crystal	space group	theory	compression modulus [GPa]
HfVC	Pmn2_1	PBEsol	193
Ta3Pd	Cmmm	PET-OMat-S (machine-learned potential)	193
TiRuRh2	P4/mmm	PBEsol	265
CdBeZn2O4	I-42m	PBEsol	146
CsLiHfF6	P312	PBEsol	24
Ca2Pt2Sn	Immm	PET-MAD-S 1.6 (machine-learned potential)	77
Ti3Ta2NbW3Al3	Cmm2	PBEsol	174
TiNi2	Fd-3m	HSE06	202
ordered Ba0.5Sr0.5SeO4	P-3m1	PBEsol	48
ordered ScSe0.75S0.25	Pm-3m	LDA	103
ordered Hf0.5Zr0.5TaSi	Cm	PET-MAD-S 1.6 (machine-learned potential)	152
HfCo2Cu	P4/mmm	MACE-MPA-0 (machine-learned potential)	181
SrZrSi2O7	Cmcm	rigid-ion Morse (force field)	123
Rb2SCl4IBr	I4mm	PBEsol	13
TiCuAl4	P4/mmm	MACE-MPA-0 (machine-learned potential)	90
AlRuGa	Pmmm	SOGGA	148
Sr2MgN6C6O6	R-3	PBEsol	70
KBaSeCl	P4/mmm	PBEsol	30
Y2AlSi3	Imm2	PBEsol	91
HfZn2Sb	I-4m2	PBEsol	107
MoRhAg	Imm2	HSE06	212
Sb2GaN2As	P3m1	HSEsol	89
Ti5WSb2	P-4m2	PET-OMat-S (machine-learned potential)	130
Hf2Nb2CN3	Pmmm	PET-MAD-S 1.6 (machine-learned potential)	238